Compound & Space group & Case & Theory & Result \\
\hline
InCrO3 & R3c & - & r²SCAN+U+rVV10 & density ρ 6.54 g/cm^3; signed distance to the hull of all other phases (positive above) 38 meV per atom \\
Zn2O(SeO4) & C2/c & NM calculation & DFT-r2SCAN & V/N 12 Å3/atom \\